DFT results

We ran HSE06 hybrid DFT on orthorhombic F1 N1 Ti1 (space group Pmmn) and found that its computed minimum direct energy gap is 1.71 eV and its computed E_g (with SOC) is 1.71 eV.